Within PET-MAD-S 1.6 (machine-learned potential), WAl5 (P6322) is found to have a C44 of 90.15 GPa.